{"compound": "YTaGe", "space_group": "I4/mmm", "system": "Nb substituting for Ta, 1 in 10", "method": "HISS", "density of states within about 0.4 eV of the Fermi energy [states/eV per atom]": 0.619}